reaction Ta(NH3)Cp(CO)2* → Ta(NH2)Cp(CO)2* + H* on N-terminated ε-TaN(10-11); harmonic transition-state theory on RPBE//rev-vdW-DF2 (remark: a bond is so stretched that an adsorbate may be little more than its pieces; a pose with a barely broken bond is lower); log10 of the forward rate constant in s⁻¹ (200 °C): 4.9; log10 of the forward rate constant in s⁻¹ (300 °C): 6.3; log10 of the forward rate constant in s⁻¹ (400 °C): 7.2
CH3F(ads) → CH3(ads) + F(ads) on C54-TiSi2(131) (Si/Ti termination, a < b < c); harmonic transition-state theory on rev-vdW-DF2 (remark: this method missed its lab check on barriers; a structure isn't fully relaxed); log10 of the forward rate constant in s⁻¹ (200 °C): 9.4; log10 of the forward rate constant in s⁻¹ (300 °C): 10.2; log10 of the forward rate constant in s⁻¹ (400 °C): 10.8; log10 of the backward rate constant in s⁻¹ (300 °C, per site at unit coverages): -8.8; log10 of the reaction probability per collision from the gas (300 °C): 0.0
CH3CH(CH3)OH* dissociation to CH3CH(CH2)OH* + H* on F/Mo(110) with 10.7 F atoms/nm², periodic surface cell of 1.12 square nanometres; harmonic transition-state theory on rev-vdW-DF2 (remark: this method missed its lab check on clean surfaces' barriers; the layer has a lower arrangement that the search missed; the layer rearranges into a higher form than its reference, and a lower one may exist; may be too fast, as any rise to the separated fragments isn't counted); log10 of the forward rate constant in s⁻¹ (200 °C): 0.6; log10 of the forward rate constant in s⁻¹ (300 °C): 2.7; log10 of the forward rate constant in s⁻¹ (400 °C): 4.1
the reaction SiBrI2* → SiI2* + Br* on Mo/Si-terminated tetragonal MoSi2(110); harmonic transition-state theory on optB88-vdW//rev-vdW-DF2 (remark: the same calculation in rev-vdW-DF2 missed its lab check on barriers); log10 of the forward rate constant in s⁻¹ (200 °C): 9.3; log10 of the forward rate constant in s⁻¹ (300 °C): 9.9; log10 of the forward rate constant in s⁻¹ (400 °C): 10.2; log10 of the backward rate constant in s⁻¹ (300 °C, per site at unit coverages): 8.3
CF2O* dissociation to CF2* + O* at the (100) surface of iridium; harmonic transition-state theory on optB88-vdW//rev-vdW-DF2 (remark: the same calculation in rev-vdW-DF2 missed its lab check on barriers); log10 of the forward rate constant in s⁻¹ (200 °C): 7.2; log10 of the forward rate constant in s⁻¹ (300 °C): 8.2; log10 of the forward rate constant in s⁻¹ (400 °C): 8.8; log10 of the backward rate constant in s⁻¹ (300 °C, per site at unit coverages): 5.8; log10 of the reaction probability per collision from the gas (300 °C): -3.0
reaction TaF5* + Si* → TaF4* + SiF* on Si-terminated TaSi2(10-12) precovered with 11.8 Si per nm², periodic surface cell of 1.53 square nanometres; harmonic transition-state theory on r²SCAN+rVV10//rev-vdW-DF2 (remark: the same calculation in rev-vdW-DF2 missed its lab check on clean surfaces' barriers; the surface itself rearranges; the barrier may be too low, as DFT didn't follow the whole path; DFT didn't follow the whole path; may be too fast, as any rise to the separated fragments isn't counted); log10 of the forward rate constant in s⁻¹ (200 °C, per site at unit coverages): 1.9; log10 of the forward rate constant in s⁻¹ (300 °C, per site at unit coverages): 3.7; log10 of the forward rate constant in s⁻¹ (400 °C, per site at unit coverages): 5.0
reaction Rh(cyclo[CCH2CH2CHCHCH2CH2CH])(Cp)* → Rh(Cp)* + cyclo[CCH2CH2CHCHCH2CH2CH]* on Rh(100); harmonic transition-state theory on RPBE//rev-vdW-DF2 (remark: an adsorbate's ring lies on the surface, and has nearly left its metal; the barrier may be too low, as DFT didn't follow the whole path; the barrier may be far too high, as the path may not begin at the reactant's lowest pose); log10 of the forward rate constant in s⁻¹ (200 °C): 3.3; log10 of the forward rate constant in s⁻¹ (300 °C): 5.1; log10 of the forward rate constant in s⁻¹ (400 °C): 6.3
reaction HfCp(NH)* + H* → Hf(NH)* + CpH* on Hf/N-terminated HfN(100); harmonic transition-state theory on r²SCAN+rVV10//rev-vdW-DF2 (remark: the same calculation in rev-vdW-DF2 missed its lab check on barriers; the saddle is only one stage's, and another may be higher; DFT didn't follow the whole path); log10 of the forward rate constant in s⁻¹ (200 °C, per site at unit coverages): -10.4; log10 of the forward rate constant in s⁻¹ (300 °C, per site at unit coverages): -6.5; log10 of the forward rate constant in s⁻¹ (400 °C, per site at unit coverages): -3.7; log10 of the backward rate constant in s⁻¹ (300 °C, per site at unit coverages): 9.8
reaction of adsorbed cyclo[C(O)CCH2CH2CHCCH2CH2] with adsorbed O to adsorbed cyclo[C(O)CCHCH2CHCCH2CH2] and OH on Pt(111); harmonic transition-state theory on RPBE//rev-vdW-DF2; log10 of the forward rate constant in s⁻¹ (200 °C, per site at unit coverages): 3.0; log10 of the forward rate constant in s⁻¹ (300 °C, per site at unit coverages): 4.8; log10 of the forward rate constant in s⁻¹ (400 °C, per site at unit coverages): 6.0; log10 of the backward rate constant in s⁻¹ (300 °C, per site at unit coverages): 0.5
CH3CH(CH3)OH* dissociation to CH3CH(CH2)OH* + H* on Cl/Ru(0001) with 5.9 Cl atoms/nm², periodic surface cell of 1.02 square nanometres; harmonic transition-state theory on r²SCAN+rVV10//rev-vdW-DF2 (remark: the same calculation in rev-vdW-DF2 missed its lab check on clean surfaces' barriers; may be too fast, as any rise to the separated fragments isn't counted); log10 of the forward rate constant in s⁻¹ (200 °C): 5.4; log10 of the forward rate constant in s⁻¹ (300 °C): 6.5; log10 of the forward rate constant in s⁻¹ (400 °C): 7.3
surface reaction cyclo[C(CH3)(SiCl3)CHCHCHCH]* → cyclo[C(CH3)(SiCl2)CHCHCHCH]* + Cl* over the Si-terminated (210) facet of HfSi (axes b < c < a); harmonic transition-state theory on r²SCAN+rVV10//rev-vdW-DF2 (remark: the same calculation in rev-vdW-DF2 missed its lab check on barriers); log10 of the forward rate constant in s⁻¹ (200 °C): 2.9; log10 of the forward rate constant in s⁻¹ (300 °C): 4.7; log10 of the forward rate constant in s⁻¹ (400 °C): 5.9; log10 of the backward rate constant in s⁻¹ (300 °C, per site at unit coverages): -12.7; log10 of the reaction probability per collision from the gas (300 °C): -3.2
CoH* + H* → Co* + H2* on Co/Si-terminated CoSi2(110); harmonic transition-state theory on RPBE//rev-vdW-DF2 (remark: only an estimate, as no saddle converged); log10 of the forward rate constant in s⁻¹ (200 °C, per site at unit coverages): 9.7; log10 of the forward rate constant in s⁻¹ (300 °C, per site at unit coverages): 10.3; log10 of the forward rate constant in s⁻¹ (400 °C, per site at unit coverages): 10.8; log10 of the backward rate constant in s⁻¹ (300 °C, per site at unit coverages): 9.8
AlF3* → AlF2* + F* on the Al-terminated D0₂₃ ZrAl3(110) surface; harmonic transition-state theory on optB88-vdW//rev-vdW-DF2 (remark: the same calculation in rev-vdW-DF2 missed its lab check on barriers); log10 of the forward rate constant in s⁻¹ (200 °C): 7.5; log10 of the forward rate constant in s⁻¹ (300 °C): 8.5; log10 of the forward rate constant in s⁻¹ (400 °C): 9.2; log10 of the backward rate constant in s⁻¹ (300 °C, per site at unit coverages): 10.8; log10 of the reaction probability per collision from the gas (300 °C): 0.0
Al(CH3)I* → AlI* + CH3* on the Al/Cu-terminated η2-CuAl(001) surface, indexed with b < c < a; harmonic transition-state theory on r²SCAN+rVV10//rev-vdW-DF2 (remark: the same calculation in rev-vdW-DF2 missed its lab check on barriers); log10 of the forward rate constant in s⁻¹ (200 °C): 3.7; log10 of the forward rate constant in s⁻¹ (300 °C): 5.2; log10 of the forward rate constant in s⁻¹ (400 °C): 6.2; log10 of the backward rate constant in s⁻¹ (300 °C, per site at unit coverages): 5.6
reaction Si2H6(a) + F(a) → SiH3SiH2(a) + HF(a) on Si-terminated (112) tetragonal WSi2 precovered to 14.5 F per nm², periodic surface cell of 1.24 square nanometres; harmonic transition-state theory on rev-vdW-DF2 (remark: this method missed its lab check on clean surfaces' barriers; the surface itself rearranges; the layer rearranges into a lower form than its reference; the layer has a lower arrangement that the search missed; the layer rearranges into a higher form than its reference, and a lower one may exist; may include a further rebuilding of the surface); log10 of the forward rate constant in s⁻¹ (200 °C, per site at unit coverages): -13.3; log10 of the forward rate constant in s⁻¹ (300 °C, per site at unit coverages): -8.9; log10 of the forward rate constant in s⁻¹ (400 °C, per site at unit coverages): -5.9
reaction Mo((CH3)3CN)2(N(CH3)2)* → Mo((CH3)3CN)2* + N(CH3)2* on Si-terminated Mo5Si3(110); harmonic transition-state theory on r²SCAN+rVV10//rev-vdW-DF2 (remark: the same calculation in rev-vdW-DF2 missed its lab check on barriers); log10 of the forward rate constant in s⁻¹ (200 °C): 11.5; log10 of the forward rate constant in s⁻¹ (300 °C): 11.9; log10 of the forward rate constant in s⁻¹ (400 °C): 12.1; log10 of the backward rate constant in s⁻¹ (300 °C, per site at unit coverages): -1.8
the reaction Sc(MeCp)* → Sc* + (MeCp)* on Sc/Si-terminated ScSi(010) (axes c < a < b); harmonic transition-state theory on RPBE//rev-vdW-DF2 (remark: the saddle has no imaginary mode on a rigid slab; DFT didn't follow the whole path); log10 of the forward rate constant in s⁻¹ (200 °C): -3.0; log10 of the forward rate constant in s⁻¹ (300 °C): -0.4; log10 of the forward rate constant in s⁻¹ (400 °C): 1.4; log10 of the backward rate constant in s⁻¹ (300 °C, per site at unit coverages): 7.7
reaction Cu(Cp)* → Cu* + (Cp)* on Al/Cu-terminated θ-CuAl2(101); harmonic transition-state theory on optB88-vdW//rev-vdW-DF2 (remark: the same calculation in rev-vdW-DF2 missed its lab check on barriers; the saddle has no imaginary mode on a rigid slab; the surface itself rearranges); log10 of the forward rate constant in s⁻¹ (200 °C): 10.8; log10 of the forward rate constant in s⁻¹ (300 °C): 11.2; log10 of the forward rate constant in s⁻¹ (400 °C): 11.5; log10 of the backward rate constant in s⁻¹ (300 °C, per site at unit coverages): 11.6
reaction Al(N(CH3)2)(Me-amd)* → Al(N(CH3)2)* + Me-amd* on Al-terminated Ni2Al3(10-11), Me-amd: N,N'-dimethylacetamidinate; harmonic transition-state theory on rev-vdW-DF2 (remark: this method missed its lab check on barriers); log10 of the forward rate constant in s⁻¹ (200 °C): 5.5; log10 of the forward rate constant in s⁻¹ (300 °C): 7.0; log10 of the forward rate constant in s⁻¹ (400 °C): 8.0; log10 of the backward rate constant in s⁻¹ (300 °C, per site at unit coverages): 5.1
the reaction CH2CHCH2O* → CH2CHCH2* + O* on Ni(111); harmonic transition-state theory on RPBE//rev-vdW-DF2; log10 of the forward rate constant in s⁻¹ (200 °C): 8.3; log10 of the forward rate constant in s⁻¹ (300 °C): 9.1; log10 of the forward rate constant in s⁻¹ (400 °C): 9.8; log10 of the backward rate constant in s⁻¹ (300 °C, per site at unit coverages): 3.5
SiH2Cl2* → SiHCl2* + H* elementary reaction on Si-terminated IrSi ((011) facet, axes b < a < c) with an F precoverage of 10.2 per nm², periodic surface cell of 1.57 square nanometres; harmonic transition-state theory on optB88-vdW//rev-vdW-DF2 (remark: the same calculation in rev-vdW-DF2 missed its lab check on clean surfaces' barriers; the surface itself rearranges; the layer rearranges into a lower form than its reference; an adsorbed state may be short-lived; it may split as it lands; the layer has a lower arrangement that the search missed; counts from the reactant's rearranged layer; the search may have missed a lower arrangement of the layer; may include a further rebuilding of the surface); log10 of the forward rate constant in s⁻¹ (200 °C): 6.6; log10 of the forward rate constant in s⁻¹ (300 °C): 7.6; log10 of the forward rate constant in s⁻¹ (400 °C): 8.3
the reaction CoCp(CO)2* → Co(CO)2* + (Cp)* on Co/Si-terminated CoSi(100) precovered with 6.4 Cl per nm², 1.56 nm² cell; harmonic transition-state theory on optB88-vdW//rev-vdW-DF2 (remark: the same calculation in rev-vdW-DF2 missed its lab check on clean surfaces' barriers; the surface itself rearranges; the layer rearranges into a higher form than its reference, and a lower one may exist; DFT didn't follow the whole path; may be too fast, as any rise to the separated fragments isn't counted); log10 of the forward rate constant in s⁻¹ (200 °C): -2.7; log10 of the forward rate constant in s⁻¹ (300 °C): 0.1; log10 of the forward rate constant in s⁻¹ (400 °C): 2.0
surface reaction Ti(CH3CH(CH3)OH)(NH2)(ads) → Ti(NH2)(ads) + CH3CH(CH3)OH(ads) on TiN(100) with mixed N/Ti termination; harmonic transition-state theory on r²SCAN+rVV10//rev-vdW-DF2 (remark: the same calculation in rev-vdW-DF2 missed its lab check on barriers; only an estimate, as no saddle converged); log10 of the forward rate constant in s⁻¹ (200 °C): 7.2; log10 of the forward rate constant in s⁻¹ (300 °C): 8.2; log10 of the forward rate constant in s⁻¹ (400 °C): 8.8
CHCHN(a) → C2H2(a) + N(a) on the Al-terminated (100) face of NiAl; harmonic transition-state theory on optB88-vdW//rev-vdW-DF2 (remark: the same calculation in rev-vdW-DF2 missed its lab check on barriers; a much lower path may exist); log10 of the forward rate constant in s⁻¹ (200 °C): -4.2; log10 of the forward rate constant in s⁻¹ (300 °C): -1.2; log10 of the forward rate constant in s⁻¹ (400 °C): 1.0; log10 of the backward rate constant in s⁻¹ (300 °C, per site at unit coverages): -4.9
the reaction Ru(dmbd)(CO)3* → Ru(dmbd)(CO)2* + CO* on Al-terminated RuAl(100) precovered with 6.2 CH3 per nm², 1.61 nm² cell, dmbd: 2,3-dimethylbutadiene; harmonic transition-state theory on r²SCAN+rVV10//rev-vdW-DF2 (remark: the same calculation in rev-vdW-DF2 missed its lab check on clean surfaces' barriers; the barrier may be too high, as the path starts above the reactants' lowest state; a lower path may have been missed; DFT didn't follow the whole path; may be too fast, as any rise to the separated fragments isn't counted); log10 of the forward rate constant in s⁻¹ (200 °C): -1.9; log10 of the forward rate constant in s⁻¹ (300 °C): 0.4; log10 of the forward rate constant in s⁻¹ (400 °C): 2.0; log10 of the reaction probability per collision from the gas (300 °C, if the layer doesn't block it): -10.9
SiH2CH3–H bond-breaking step SiH3CH3* → SiH2CH3* + H* on Si-terminated NbSi2(10-12) with 7.8 CH3O nm⁻² preadsorbed, periodic surface cell of 1.53 square nanometres; harmonic transition-state theory on r²SCAN+rVV10//rev-vdW-DF2 (remark: the same calculation in rev-vdW-DF2 missed its lab check on clean surfaces' barriers; the surface itself rearranges; an adsorbed state may be short-lived; the layer rearranges into a higher form than its reference, and a lower one may exist; the barrier may be far too high, as the top wasn't joined to the reactant; no saddle, as the path falls straight to the products); log10 of the forward rate constant in s⁻¹ (200 °C): -2.1; log10 of the forward rate constant in s⁻¹ (300 °C): 0.0; log10 of the forward rate constant in s⁻¹ (400 °C): 1.5; log10 of the backward rate constant in s⁻¹ (300 °C, per site at unit coverages): 5.9
NiCl2* + H* → NiCl* + HCl* reaction on Ni/Si-terminated NiSi(111) predosed to 2.6 H per nm², periodic surface cell of 1.16 square nanometres; harmonic transition-state theory on optB88-vdW//rev-vdW-DF2 (remark: the same calculation in rev-vdW-DF2 missed its lab check on clean surfaces' barriers; the layer rearranges into a higher form than its reference, and a lower one may exist; it may split as it lands; the barrier may be too low, as DFT didn't follow the whole path); log10 of the forward rate constant in s⁻¹ (200 °C, per site at unit coverages): 1.4; log10 of the forward rate constant in s⁻¹ (300 °C, per site at unit coverages): 3.6; log10 of the forward rate constant in s⁻¹ (400 °C, per site at unit coverages): 5.1
H loss from Si3H8* to give SiH3SiH2SiH2* and H* on the Si-terminated (110) facet of Mo3Si already carrying 8.9 Cl adatoms per nm², periodic surface cell of 1.35 square nanometres; harmonic transition-state theory on r²SCAN+rVV10//rev-vdW-DF2 (remark: the same calculation in rev-vdW-DF2 missed its lab check on clean surfaces' barriers; the barrier may be too high, as the path starts above the reactants' lowest state; the saddle has no imaginary mode on a rigid slab; the layer rearranges into a higher form than its reference, and a lower one may exist; the barrier may be too low, as DFT didn't follow the whole path); log10 of the forward rate constant in s⁻¹ (200 °C): -6.6; log10 of the forward rate constant in s⁻¹ (300 °C): -3.6; log10 of the forward rate constant in s⁻¹ (400 °C): -1.5; log10 of the reaction probability per collision from the gas (300 °C, if the layer doesn't block it): -16.3